Simulation summary

HSE06 without spin-orbit coupling, averaged at 300 K, over all directions gives Ag2BeSiSe4 (I-4) (carriers: holes) an average hole effective mass (HSE06, no SOC) of 0.90 m₀.